DFT results

Q: What does HSE06+D3 give for GaAsHI (P3m1)?
A: The calculated band gap is 1.2 eV.

Q: What does r²SCAN give for AlLiSiS4 (Pc)?
A: The calculated band gap is 3.9 eV.

Q: What does HSE06 give for Zr4O5N2 (I4cm)?
A: The calculated band gap is 3.6 eV.

Q: What does HSE06 give for Cu2WTe4 (I-42m)?
A: The calculated band gap is 1.1 eV.

Q: What does r²SCAN give for Ni2WTaB2 (Pmn21)?
A: The calculated band gap is 0.0 eV.

Q: What does HSE06 give for Sc2SiSe (I41/amd)?
A: The calculated band gap is 0.0 eV.

Task: estimate the HSEsol result for SnTe (P213).
Answer: calculated band gap 1.1 eV
Measurements on SnTe (phase not stated) find a band gap of 0.3 eV (4 K, approximate).

Q: What does r²SCAN give for AlGaMgO4 (P4122)?
A: The calculated band gap is 4.8 eV.

Task: estimate the r²SCAN result for Al2Ga2Os4Ge3 (P-4c2).
Answer: calculated band gap 1.0 eV

Q: What does r²SCAN give for Rh8Ni3 (C2/m)?
A: The calculated band gap is 0.0 eV.

Task: estimate the r2SCAN+U result for TiPbRb4O6 (Amm2).
Answer: calculated band gap 2.0 eV

Q: What does HSE06 give for GdLuO3 (R-3)?
A: The calculated band gap is 5.7 eV.

Task: estimate the vdW-DF-cx result for TaOBr2 (C2/m).
Answer: calculated band gap 0.0 eV

Task: estimate the HSE06 result for NbCuO3 (R-3c).
Answer: calculated band gap 1.5 eV
In the lab, NbCuO3 (C2/m) shows a band gap of 2.0 eV (approximate value).

Q: What does G0W0 with spin-orbit coupling give for ZnRb4P2 (R-3m)?
A: The calculated band gap is 1.9 eV.

Task: estimate the r²SCAN result for MnLa3ON4 (I4/mcm).
Answer: calculated band gap 0.1 eV